Ca4O5Zn [I4, No. 79] / r2SCAN + SOC / valence spin splitting 0.00 meV / conduction spin splitting 0.00 meV
Ce2O2P [P-3m1, No. 164] / r2SCAN / colour CIELAB (L*) 67 / colour CIELAB (a*) -8 / colour CIELAB (b*) 3 / colour CIELAB (C*) 8